Simulation summary

compound & symmetry & functional & result \\
\hline
TiNbNi2 & Pm & DFT (r2SCAN) & ΔE$_f$ -0.31 eV/atom \\
Fe5B12N12Se5 & P-1 & DFT (r2SCAN) & mean atomic volume 13.4 Å³ per atom \\
WOI$_2$ & Pmmn & HSE06+D3 & calculated VBM–CBM gap 0.61 eV \\
zinc-blende MgSe & F-43m & a fit to the RPA's screening (on r2SCAN's bands) & screening parameter μ 1.13 Å⁻¹ \\